DFT results

La3ScNi8 (R3m) by r²SCAN => Bader partial charge averaged over La sites 1.11 e, Bader partial charge averaged over Sc sites 1.48 e, Bader partial charge averaged over Ni sites -0.60 e
Zr3Ti13 (Amm2) by r²SCAN => Bader partial charge averaged over Zr sites -0.23 e, Bader partial charge averaged over Ti sites 0.05 e
Sr₂Cu₃O₅ (Cmmm) by r²SCAN => Bader partial charge averaged over Sr sites 1.59 e, Bader partial charge averaged over Cu sites 1.03 e, Bader partial charge averaged over O sites -1.25 e
C₁₄H₁₅BrN₂O₂ (C2) by r2SCAN+rVV10 => Bader partial charge averaged over C sites 0.27 e, Bader partial charge averaged over H sites 0.08 e, Bader partial charge averaged over O sites -1.23 e, Bader partial charge averaged over N sites -1.30 e, Bader partial charge averaged over Br sites -0.04 e
Ag₅Zn₂Al₄ (C2/m) by r²SCAN => Bader partial charge averaged over Ag sites -0.67 e, Bader partial charge averaged over Zn sites -0.12 e, Bader partial charge averaged over Al sites 0.90 e
Cu₂CdGeTe₂S₂ (C2) by r²SCAN => Bader partial charge averaged over Cu sites 0.40 e, Bader partial charge averaged over Cd sites 0.76 e, Bader partial charge averaged over Ge sites 0.85 e, Bader partial charge averaged over Te sites -0.37 e, Bader partial charge averaged over S sites -0.84 e
SrTiGeO₅ (C2/c) by r²SCAN => Bader partial charge averaged over Sr sites 1.66 e, Bader partial charge averaged over Ti sites 2.39 e, Bader partial charge averaged over Ge sites 2.45 e, Bader partial charge averaged over O sites -1.30 e
Ni₇UO₂(BO₄)₂(BO₃)₂ (Pnnm) by r2SCAN+U => Bader partial charge averaged over Ni sites 1.36 e, Bader partial charge averaged over U sites 3.08 e, Bader partial charge averaged over B sites 2.41 e, Bader partial charge averaged over O sites -1.39 e
BaSr₂Mg₂ (Cmcm) by r²SCAN => Bader partial charge averaged over Ba sites 0.85 e, Bader partial charge averaged over Sr sites 0.76 e, Bader partial charge averaged over Mg sites -1.18 e
CsNaNpCl₆ (P3̄1c) by r2SCAN+U => Bader partial charge averaged over Cs sites 0.91 e, Bader partial charge averaged over Na sites 0.89 e, Bader partial charge averaged over Np sites 2.37 e, Bader partial charge averaged over Cl sites -0.70 e
K₂Na₂Sn₃S₈ (C2/c) by r2SCAN+rVV10 => Bader partial charge averaged over K sites 0.83 e, Bader partial charge averaged over Na sites 0.86 e, Bader partial charge averaged over Sn sites 1.63 e, Bader partial charge averaged over S sites -1.03 e
Na₃LiTeO₅ (P1̄) by r²SCAN => Bader partial charge averaged over Na sites 0.87 e, Bader partial charge averaged over Li sites 0.90 e, Bader partial charge averaged over Te sites 3.33 e, Bader partial charge averaged over O sites -1.37 e